First-principles data

With mBEEF, we obtain for orthorhombic ZnCo2Hf2(010) surface (space group Immm) (10.3 Å film) a calculated band gap of 0.0 eV.